Calculated properties

| Formula | Symmetry | Case | Theory | Result | experiment |
|---|---|---|---|---|---|
| GeSnO3 | Amm2 | - | DFT-PBE | mass per unit volume 5.720 g cm⁻³; mean distance to the closest neighbouring atom 1.985 Å; lattice parameter along the a axis 4.015 Å; unit-cell parameter b 5.831 Å; lattice parameter c 5.935 Å; ⟨d⟩ from the Sn site to its 4 NNs 2.040 Å | - |
| B1 sodium fluoride | - | - | DFT-PBEsol | mass per unit volume 2.812 g cm⁻³; mean distance to the closest neighbouring atom 2.314 Å; lattice parameter along the a axis 4.629 Å; ⟨d⟩ from the F site to its 6 NNs 2.314 Å | density = 2.808 g/cm³ (single crystal, 260 K), a = 4.63 Å (298 K) |
| calcite-type zinc(II) carbonate | - | - | DFT-PBE | mass per unit volume 4.244 g cm⁻³; mean distance to the closest neighbouring atom 1.468 Å; lattice parameter along the a axis 4.720 Å; lattice parameter c 15.26 Å; ⟨d⟩ from the Zn site to its 6 NNs 2.145 Å | density = 4.4343 g/cm³ (smithsonite, X-ray), a = 4.66, c = 15.02 Å (smithsonite) |
| tausonite (strontium titanium trioxide) | - | under biaxial strain of -0.5% in the (001) plane | DFT-PBE | mass per unit volume 5.011 g cm⁻³; mean distance to the closest neighbouring atom 2.126 Å; minimum first-shell distance around O 1.961 Å; maximum first-shell O–neighbour separation r_max 1.977 Å; lattice strain perpendicular to the (001) planes 0.319 % | unstrained SrTiO3 (isometric, Pm-3m): density = 5.13 g/cm³ (single crystal) |
| intermetallic Ag2Bi | R-3m, #166 | - | DFT-PBEsol | mass per unit volume 10.95 g cm⁻³; mean distance to the closest neighbouring atom 2.879 Å; lattice parameter along the a axis 3.296 Å; lattice parameter c 20.55 Å; ⟨d⟩ from the Bi site to its 12 NNs 3.183 Å | - |
| sodium scandium oxide NaScO2 | I4_1/amd, #141 | - | DFT-PBE | mass per unit volume 3.560 g cm⁻³; mean distance to the closest neighbouring atom 2.136 Å; lattice parameter along the a axis 4.437 Å; lattice parameter c 9.474 Å; ⟨d⟩ from the Sc site to its 6 NNs 2.190 Å | - |
| MoNbSe3Te | P3m1, #156 | - | rVV10 | mass per unit volume 6.521 g cm⁻³; mean distance to the closest neighbouring atom 2.644 Å; lattice parameter along the a axis 3.488 Å; lattice parameter c 13.38 Å; ⟨d⟩ from the Mo site to its 6 NNs 2.603 Å | - |
| intermetallic AuCdIn8 | C222, #21 | - | DFT-PBEsol | mass per unit volume 8.133 g cm⁻³; mean distance to the closest neighbouring atom 2.846 Å; lattice parameter along the a axis 6.890 Å; unit-cell parameter b 11.49 Å; lattice parameter c 6.332 Å; ⟨d⟩ from the Au site to its 8 NNs 2.840 Å | - |